Calculated properties

According to DFT (PBEsol), Cd2 S8 Se1 Te1 Zn8 [Pm] has a theoretical lowest direct band-gap energy E_dir of 0.565 eV.
At the DFT (PBE) level, β-quartz SiO2 (remark: doubtful: it includes the strain energy of another functional's geometry) shows an energy relative to the Ima2 phase of 5.49 meV atom⁻¹.
At the DFT (PBEsol) level, Hf1 Se4 Zr1 [P-4m2] shows a mean atomic volume of 23 Å^3/atom.
According to rSCAN, LaNiO3 [Pm-3m] has a mean density of states in a window of roughly ±0.2 eV centred on E_F of 0.235 states/eV per atom.
At the DFT (PBEsol) level, Ge6 Ir7 Ti4 [Im-3m] (on the lattice of Ti4Co7Ge6) shows a mean density of states in a window of roughly ±0.4 eV centred on E_F of 0.439 states/eV per atom.
At the PBE+D3(BJ) level, Cd1 Mg2 Pb1 [F-43m] shows a mean atomic volume of 24 Å^3/atom.
According to DFT (PBE), Al2 Ga1 In1 O6 [R3] (-1.2% uniaxial strain along [0001]) has a theoretical energy gap of 3.1 eV.
According to DFT (PBEsol), As2 Ga3 P1 [Pmm2] has an energy per atom referenced to the Pmn21 atomic arrangement of 0.635 meV atom⁻¹.
At the PET-MAD-S 1.6 (machine-learned potential) level, Cd2 S1 Se1 [P4/mmm] (+1% biaxial strain in the (001) plane) shows a mean atomic volume of 22 Å^3/atom.
According to DFT (PBEsol), Al6 Ni2 Pt1 Rh3 [P4mm] (-0.75% biaxial strain in the (001) plane) has a mean atomic volume of 13 Å^3/atom.
At the PBE+D3(BJ) level, Re1 S1 Se1 [R3m] shows a C13 of 37.82 GPa, a C33 of 62.71 GPa, a C44 of 18.04 GPa and a Poisson's ratio (Voigt–Reuss–Hill average) of 0.256.
At the SevenNet-0 (machine-learned potential) level, As1 Bi4 I1 O4 [C2/m] shows a mean atomic volume of 21 Å^3/atom.